Formula	Case	Functional	Remark	Result
reaction RuCp2* → Ru(Cp)* + (Cp)* on Ru/Si-terminated CsCl-type RuSi(110)	-	rev-vdW-DF2	this method puts whole depositions too far uphill	energy change of the surface reaction, each species adsorbed on its own -0.91 eV
methylated amorphous SiO2 (a model of SiOCH), with 2.8 Si-CH3 and 1.4 OH per nm²	reaction Ru(tmm)(CO)3 → Ru(tmm)(CO)2* + CO (Ru(tmm)(CO)3 = tricarbonyl(trimethylenemethane)ruthenium), 1.45 nm² cell	HSE06-D3(BJ)//r2SCAN+rVV10	not checked against measurements; one patch of a glass that a learned potential made; the slab may have a lower form	reaction energy to the adsorbed products, relative to the separated reactants 0.64 eV; ΔEr for non-interacting reactants going to non-interacting products 1.07 eV; energy of desorption of the volatile product 0.42 eV
amorphous TiO2 with 4.1 OH per nm²	reaction Ru(chd)(CO)3 → Ru(chd)(CO)2* + CO (Ru(chd)(CO)3 = tricarbonyl(1,3-cyclohexadiene)ruthenium), 1.46 nm² cell	optB88-vdW//r2SCAN+rVV10	not checked against measurements; one patch of a glass that a learned potential made	reaction energy to the adsorbed products, relative to the separated reactants 0.23 eV; ΔEr for non-interacting reactants going to non-interacting products 0.49 eV; energy of desorption of the volatile product 0.26 eV
HCl* + O* → OH* + Cl* on Ir(111)	-	optB88-vdW//rev-vdW-DF2	not checked against measurements	energy change of the surface reaction, each species adsorbed on its own -0.86 eV
H transfer from adsorbed cyclo[CH2CH2CH2CHCHCH] to the Mo(111) surface to form adsorbed chd	chd: 1,3-cyclohexadiene	RPBE//rev-vdW-DF2	not checked against measurements	energy change of the surface reaction, each species adsorbed on its own -0.22 eV
*CH3O → *CH3 + *O on t-WSi2(112) (tetragonal phase, Si-terminated)	-	rev-vdW-DF2	not checked against measurements; the surface itself rearranges	energy change of the surface reaction, each species adsorbed on its own -1.00 eV
H-covered Si(001)-2×1, strained by +1.5% in its plane	reaction H* + H* → H2(g) (recombinative desorption; both atoms leave one Si atom) with both atoms from the first of two neighbouring top atoms that aren't dimerised (SiH-H and SiH-H), 2.44 nm² cell	ωB97M-V//r2SCAN+rVV10 with a CCSD(T) cluster correction	not checked against measurements	reaction energy to the separated products 1.95 eV; surface reaction energy excluding product desorption 2.12 eV
Ru(10-10) at zero adsorbate coverage	etch step O3(g) → O (on 2 Ru) + O2 (on 2 Ru) (O3 breaking its O-O bond), 0.92 nm² cell	r2SCAN+rVV10	not checked against measurements; r2SCAN+rVV10's magnetism here may be an artefact	energy of reaction, separated reactants to product -7.12 eV